Calculated properties

When IrY3 (Pnma, #62) (DFT-r2SCAN optimised structure, c0 < a0 < b0) is calculated with LAK + Boltzmann transport with a constant mean free path (remark: not checked against measurements), the transverse orbital magnetoresistance Δρ/ρ at Bλ = 100 T nm (averaged over three axes) is 4.7 %, the transverse orbital magnetoresistance Δρ/ρ at Bλ = 1000 T nm (averaged over three axes) is 97 %, the ordinary (orbital) longitudinal magnetoresistance averaged over three axes at a field–mean-free-path product of 100 T nm is 2.2 % and the ordinary (orbital) longitudinal magnetoresistance averaged over three axes at a field–mean-free-path product of 1000 T nm is 34 %. When rock-salt ScSe (Fm-3m, #225) (DFT-r2SCAN optimised crystal structure) is calculated with PBEsol + Boltzmann transport with a constant mean free path (remark: not checked against measurements; the lattice has imaginary phonons at 295 K in one or more functionals), the transverse orbital magnetoresistance Δρ/ρ at Bλ = 100 T nm (averaged over three axes) is 0.74 %, the transverse orbital magnetoresistance Δρ/ρ at Bλ = 1000 T nm (averaged over three axes) is 13 %, the ordinary (orbital) longitudinal magnetoresistance averaged over three axes at a field–mean-free-path product of 100 T nm is 0.49 % and the ordinary (orbital) longitudinal magnetoresistance averaged over three axes at a field–mean-free-path product of 1000 T nm is 3.6 %. We ran r²SCAN + Boltzmann transport with a constant mean free path on Nb3S6Sn (P6_322, #182) (DFT-r2SCAN optimised crystal structure) (remark: not checked against measurements) and found that its transverse orbital magnetoresistance Δρ/ρ at Bλ = 100 T nm (averaged over three axes) is 0.76 %, its transverse orbital magnetoresistance Δρ/ρ at Bλ = 1000 T nm (averaged over three axes) is 37 %, its ordinary (orbital) longitudinal magnetoresistance averaged over three axes at a field–mean-free-path product of 100 T nm is 0.026 % and its ordinary (orbital) longitudinal magnetoresistance averaged over three axes at a field–mean-free-path product of 1000 T nm is 0.28 %. When AuSb2 (Pa-3, #205) (DFT-r2SCAN optimised crystal structure) is calculated with LAK + Boltzmann transport with a constant mean free path (remark: not checked against measurements), the transverse orbital magnetoresistance Δρ/ρ at Bλ = 100 T nm (averaged over three axes) is 1.7 %, the transverse orbital magnetoresistance Δρ/ρ at Bλ = 1000 T nm (averaged over three axes) is 40 %, the ordinary (orbital) longitudinal magnetoresistance averaged over three axes at a field–mean-free-path product of 100 T nm is 0.97 % and the ordinary (orbital) longitudinal magnetoresistance averaged over three axes at a field–mean-free-path product of 1000 T nm is 22 %. We ran r²SCAN + Boltzmann transport with a constant mean free path on Nb5Se4 (I4/m, #87) (DFT-r2SCAN optimised crystal structure) (remark: not checked against measurements) and found that its transverse orbital magnetoresistance Δρ/ρ at Bλ = 100 T nm (averaged over three axes) is 3.3 %, its transverse orbital magnetoresistance Δρ/ρ at Bλ = 1000 T nm (averaged over three axes) is 73 %, its ordinary (orbital) longitudinal magnetoresistance averaged over three axes at a field–mean-free-path product of 100 T nm is 1.9 % and its ordinary (orbital) longitudinal magnetoresistance averaged over three axes at a field–mean-free-path product of 1000 T nm is 31 %. We ran HSE06 + Boltzmann transport with a constant mean free path on AlCuY (P-62m, #189) (DFT-r2SCAN optimised crystal structure) (remark: not checked against measurements) and found that its transverse orbital magnetoresistance Δρ/ρ at Bλ = 100 T nm (averaged over three axes) is 2.5 %, its transverse orbital magnetoresistance Δρ/ρ at Bλ = 1000 T nm (averaged over three axes) is 51 %, its ordinary (orbital) longitudinal magnetoresistance averaged over three axes at a field–mean-free-path product of 100 T nm is 1.0 % and its ordinary (orbital) longitudinal magnetoresistance averaged over three axes at a field–mean-free-path product of 1000 T nm is 19 %. We ran r²SCAN + Boltzmann transport with a constant mean free path on BaGeZn (P6_3/mmc, #194) (DFT-r2SCAN optimised crystal structure) (remark: not checked against measurements) and found that its transverse orbital magnetoresistance Δρ/ρ at Bλ = 100 T nm (averaged over three axes) is 1.6 %, its transverse orbital magnetoresistance Δρ/ρ at Bλ = 1000 T nm (averaged over three axes) is 69 %, its ordinary (orbital) longitudinal magnetoresistance averaged over three axes at a field–mean-free-path product of 100 T nm is 0.14 % and its ordinary (orbital) longitudinal magnetoresistance averaged over three axes at a field–mean-free-path product of 1000 T nm is 3.7 %. We ran PBEsol + Boltzmann transport with a constant mean free path on D023-Ga3Zr (DFT-r2SCAN optimised crystal structure) (remark: not checked against measurements) and found that its transverse orbital magnetoresistance Δρ/ρ at Bλ = 100 T nm (averaged over three axes) is 1.5 %, its transverse orbital magnetoresistance Δρ/ρ at Bλ = 1000 T nm (averaged over three axes) is 42 %, its ordinary (orbital) longitudinal magnetoresistance averaged over three axes at a field–mean-free-path product of 100 T nm is 0.89 % and its ordinary (orbital) longitudinal magnetoresistance averaged over three axes at a field–mean-free-path product of 1000 T nm is 23 %. When LaPd3S4 (Pm-3n, #223) (DFT-r2SCAN optimised crystal structure) is calculated with r²SCAN + Boltzmann transport with a constant mean free path (remark: not checked against measurements), the transverse orbital magnetoresistance Δρ/ρ at Bλ = 100 T nm (averaged over three axes) is 3.1 %, the transverse orbital magnetoresistance Δρ/ρ at Bλ = 1000 T nm (averaged over three axes) is 69 %, the ordinary (orbital) longitudinal magnetoresistance averaged over three axes at a field–mean-free-path product of 100 T nm is 1.7 % and the ordinary (orbital) longitudinal magnetoresistance averaged over three axes at a field–mean-free-path product of 1000 T nm is 19 %. We ran r²SCAN + Boltzmann transport with a constant mean free path on InMg3 (P6_3/mmc, #194) (DFT-r2SCAN optimised crystal structure) (remark: not checked against measurements) and found that its transverse orbital magnetoresistance Δρ/ρ at Bλ = 100 T nm (averaged over three axes) is 4.9 %, its transverse orbital magnetoresistance Δρ/ρ at Bλ = 1000 T nm (averaged over three axes) is 86 %, its ordinary (orbital) longitudinal magnetoresistance averaged over three axes at a field–mean-free-path product of 100 T nm is 2.7 % and its ordinary (orbital) longitudinal magnetoresistance averaged over three axes at a field–mean-free-path product of 1000 T nm is 32 %. When Bi8INi8S (P4, #75) (DFT-r2SCAN optimised crystal structure) is calculated with PBEsol + Boltzmann transport with a constant mean free path (remark: not checked against measurements), the transverse orbital magnetoresistance Δρ/ρ at Bλ = 100 T nm (averaged over three axes) is 2.4 %, the transverse orbital magnetoresistance Δρ/ρ at Bλ = 1000 T nm (averaged over three axes) is 70 %, the ordinary (orbital) longitudinal magnetoresistance averaged over three axes at a field–mean-free-path product of 100 T nm is 1.1 % and the ordinary (orbital) longitudinal magnetoresistance averaged over three axes at a field–mean-free-path product of 1000 T nm is 20 %. When BaCu2Sb2 (P4/nmm, #129) (DFT-r2SCAN optimised crystal structure) is calculated with PBEsol + Boltzmann transport with a constant mean free path (remark: not checked against measurements), the transverse orbital magnetoresistance Δρ/ρ at Bλ = 100 T nm (averaged over three axes) is 3.5 %, the transverse orbital magnetoresistance Δρ/ρ at Bλ = 1000 T nm (averaged over three axes) is 96 %, the ordinary (orbital) longitudinal magnetoresistance averaged over three axes at a field–mean-free-path product of 100 T nm is 0.89 % and the ordinary (orbital) longitudinal magnetoresistance averaged over three axes at a field–mean-free-path product of 1000 T nm is 11 %. We ran r²SCAN + SOC + Boltzmann transport with a constant mean free path on BCoW (Pnma, #62) (r2SCAN-optimized geometry with lattice parameters b < a < c) (remark: not checked against measurements) and found that its transverse orbital magnetoresistance Δρ/ρ at Bλ = 100 T nm (averaged over three axes) is 2.0 %, its transverse orbital magnetoresistance Δρ/ρ at Bλ = 1000 T nm (averaged over three axes) is 57 %, its ordinary (orbital) longitudinal magnetoresistance averaged over three axes at a field–mean-free-path product of 100 T nm is 0.38 % and its ordinary (orbital) longitudinal magnetoresistance averaged over three axes at a field–mean-free-path product of 1000 T nm is 8.5 %. We ran LAK + Boltzmann transport with a constant mean free path on YZn3 (Pnma) (r2SCAN structure, axes b < a < c) (remark: not checked against measurements) and found that its transverse orbital magnetoresistance Δρ/ρ at Bλ = 100 T nm (averaged over three axes) is 2.3 %, its transverse orbital magnetoresistance Δρ/ρ at Bλ = 1000 T nm (averaged over three axes) is 51 %, its ordinary (orbital) longitudinal magnetoresistance averaged over three axes at a field–mean-free-path product of 100 T nm is 0.76 % and its ordinary (orbital) longitudinal magnetoresistance averaged over three axes at a field–mean-free-path product of 1000 T nm is 13 %. When C4OsSc3 (C2/m, #12) (relaxed using the r2SCAN functional, b the shortest axis and a the longest) is calculated with LAK + Boltzmann transport with a constant mean free path (remark: not checked against measurements), the transverse orbital magnetoresistance Δρ/ρ at Bλ = 100 T nm (averaged over three axes) is 2.1 %, the transverse orbital magnetoresistance Δρ/ρ at Bλ = 1000 T nm (averaged over three axes) is 56 %, the ordinary (orbital) longitudinal magnetoresistance averaged over three axes at a field–mean-free-path product of 100 T nm is 1.2 % and the ordinary (orbital) longitudinal magnetoresistance averaged over three axes at a field–mean-free-path product of 1000 T nm is 21 %. When Ti3AuH3 (Pm-3n) (r2SCAN structure) is calculated with LAK + Boltzmann transport with a constant mean free path (remark: not checked against measurements), the transverse orbital magnetoresistance Δρ/ρ at Bλ = 100 T nm (averaged over three axes) is 1.3 %, the transverse orbital magnetoresistance Δρ/ρ at Bλ = 1000 T nm (averaged over three axes) is 37 %, the ordinary (orbital) longitudinal magnetoresistance averaged over three axes at a field–mean-free-path product of 100 T nm is 0.26 % and the ordinary (orbital) longitudinal magnetoresistance averaged over three axes at a field–mean-free-path product of 1000 T nm is 2.8 %.